monoclinic ZrO2 (P21/c), La on Zr's site next to a vacancy of O, charge -2, spin 1/2, on the O site with 3 Zr at a mean 2.09 Å, about C1 symmetry, nucleus: Zr with 7 O at 2.06 to 2.26 Å, 3.55 Å from the atom with the most spin | HSE (remark: not checked against measurements) | quadrupole coupling eQVzz/h of ⁹¹Zr -21.8 MHz | field-gradient asymmetry η 0.54